[r²SCAN+D3(BJ)] CdHgO2 (Pmmn) (remark: doubtful: two programs disagree under rev-vdW-DF2): energy of mixing from HgO and CdO in the Pnma structure = 67.55 meV/atom